DFT results

compound & symmetry & functional & total magnetic moment per atom [μ_B/atom] \\
\hline
VW2Se2S2 & P-1 & r2SCAN+rVV10 & 0.0 \\
La8Al2W14O51 & P-3 & r²SCAN & 0.0 \\
ZrBi3N & P2/m & r²SCAN & 0.0 \\
GeSb2Se4 & R3m & r2SCAN+rVV10 & 0.0 \\